When a Ti atom (bonded to 4 F, and to 3 O of the surface) of intact adsorbed TiF4 on clean α-Al2O3(0001) (surface coverage 0.73 nm⁻²) is calculated with r²SCAN on r²SCAN+rVV10 geometries (remark: partly dissociated, with a bond stretched by over 18%), the Bader charge of Ti (ground state) is 2.39 e.